Computed values

According to DFT-PBEsol, In<sub>4</sub>NP<sub>3</sub> (Amm2) has a formation energy of -0.04 eV per atom. According to HISS, chalcopyrite AgInTe<sub>2</sub> (pressurized to 0.5 GPa) has a computed smallest direct gap of 1.414 eV. Experimentally, AgInTe2 (I-42d) at ambient pressure has a smallest direct gap of 1.12 eV (300 K, absorption). At the DFT (r2SCAN) level, O<sub>6</sub>Sr<sub>2</sub>TiZr (Pm) shows a formation energy of -3.40 eV per atom. At the DFT-PBEsol level, cubic double perovskite Ba<sub>2</sub>O<sub>6</sub>WZn (+1.2% (110) biaxial strain) shows a computed smallest direct gap of 3.108 eV.